Q: What does HSE06 give for Ba on Hf's site next to Ti on Hf's site in monoclinic HfO2 [P21/c] (charge -3, spin 1/2, about C1 symmetry, nucleus: Hf with 7 O at 2.01 to 2.26 Å, 3.84 Å from the atom with the most spin)?
A: The Voronoi spin population of the atom is 0.004 electrons and the d contribution to the site's PAW-sphere spin magnetisation is 0.005 electrons.